Calculated properties

indium gallium selenide (In₃GaSe₄) (P1̄), Cd_In defect (site 3 of 3), 1 of 12 replaced / rVV10 (remark: doubtful: the moment doesn't fit the electron count, so bands are partly filled on this k-mesh) / net spin magnetisation per cell 0.522 Bohr magnetons / maximum local spin moment 0.034 Bohr magnetons
KNaAsH (P3m1) / hybrid DFT (HSE06) / volume 25 Å^3/atom